When Y on Al's site next to interstitial N in wurtzite AlN (space group P63mc) (charge 0, spin 1/2, about Cs symmetry, nucleus: Al with 4 N at 1.90 to 1.92 Å, 2.96 Å from the atom with the most spin) is calculated with HSE06, the ²⁷Al nuclear quadrupole coupling constant (NQCC) is 2.18 MHz, the asymmetry of the EFG tensor is 0.89 and the atomic spin population (Voronoi partitioning) is -0.002 electrons.

We ran DD-PBE0 on HSE06 geometries on the $\mathrm{Mg_{Al}}$–$\mathrm{Mg_{Al}}$ center in alpha-alumina (space group R-3c, rhombohedral) (charge -1, spin 1/2, about C1 symmetry, nucleus: Al with 6 O at 1.83 to 2.01 Å, 1.83 Å from the atom with the most spin) and found that its ²⁷Al nuclear quadrupole coupling constant (NQCC) is 2.76 MHz and its atomic spin population (Voronoi partitioning) is -0.008 electrons.

We ran DD-PBE0 on HSE06 geometries on Al on Si's site next to B on Si's site in Si2N2O (space group Cmc21) (charge +1, spin 3/2, about C1 symmetry, nucleus: Al with 1 O at 1.67 Å and 3 N at 1.79 to 1.90 Å, part of the defect, 1.89 Å from the atom with the most spin) and found that its ²⁷Al nuclear quadrupole coupling constant (NQCC) is -10.6 MHz and its atomic spin population (Voronoi partitioning) is -0.003 electrons.

When Al on Hf's site next to La on Hf's site in monoclinic HfO2 (space group P21/c) (charge -1, spin 1/2, about C1 symmetry, nucleus: Al with 6 O at 1.85 to 2.22 Å, part of the defect, 1.87 Å from the atom with the most spin) is calculated with PBEsol on HSE06 geometries (remark: this charge is never the stable one), the ²⁷Al nuclear quadrupole coupling constant (NQCC) is -4.34 MHz and the atomic spin population (Voronoi partitioning) is -0.003 electrons.

When the $\mathrm{V_{C}}$–$\mathrm{Al_{C}}$ center in carbon (space group Fd-3m, cubic) (charge -1, spin 1, about D3d symmetry, nucleus: Al with 6 C at 2.02 Å, part of the defect, 2.02 Å from the atom with the most spin) is calculated with r²SCAN on HSE06 geometries, the ²⁷Al nuclear quadrupole coupling constant (NQCC) is -0.45 MHz and the atomic spin population (Voronoi partitioning) is 0.043 electrons.